With HSE06, we obtain for LiCu4Mg5(SO4)5F5 (space group P-1) a calculated energy band gap of 4.24 eV. Calculations on Tm2SnS4 (space group Fd-3m) with HSE06 (remark: 4f levels left out) yield a calculated energy band gap of 1.96 eV. With HSE06, we obtain for monoclinic (NH4)2C4O4 (space group C2/m) a calculated energy band gap of 4.37 eV. With HSE06, we obtain for monoclinic In2Hf3O9 (space group C2) a calculated energy band gap of 4.55 eV. With HSE06, we obtain for rhombohedral Na2Ca2SiTe (space group R-3m) a calculated energy band gap of 1.36 eV. With HSE06, we obtain for triclinic In13Ge2B2As15S64 (space group P1) a calculated energy band gap of 2.29 eV. With QSGW, we obtain for orthorhombic SrNiO2 (space group Pnma) a calculated energy band gap of 4.58 eV. Calculations on tetragonal BaLa5Al2N2 (space group P4/mmm) with r2SCAN yield a calculated energy band gap of 0.00 eV. With HSE06, we obtain for La2MgTiO6 (space group P21/c) a calculated energy band gap of 5.01 eV. Calculations on Zr6RuO (space group P-1) with r2SCAN yield a calculated energy band gap of 0.00 eV. With HSE06, we obtain for triclinic EuAg7Cd4InSn3Te12S4 (space group P1) a calculated energy band gap of 0.59 eV. With HSE06, we obtain for LiSr4BiTe3 (space group P4/nmm) a calculated energy band gap of 0.80 eV. Calculations on triclinic K5LiIn2NHS5 (space group P-1) with r2SCAN+rVV10 yield a calculated energy band gap of 2.63 eV. With r2SCAN+rVV10, we obtain for tetragonal NaMg23ON7F24 (space group P4mm) a calculated energy band gap of 4.01 eV. With r2SCAN, we obtain for YbNiH3 (space group Pm-3m) a calculated energy band gap of 0.00 eV. With HSE06, we obtain for cubic LiCu3HfTe4 (space group P-43m) a calculated energy band gap of 2.30 eV.